We ran HSE06 at r2SCAN's lattice on a nearest-neighbor S_Si–N_i pair in diamond cubic silicon (charge state +1, Cs symmetry) and found that its average distance between the defect N and its 3 neighbouring Si atoms in a supercell of 64 lattice sites sampled at a single k-point is 1.728 Å and its average distance between the defect S and its 3 neighbouring Si atoms in a supercell of 64 lattice sites sampled at a single k-point is 2.314 Å.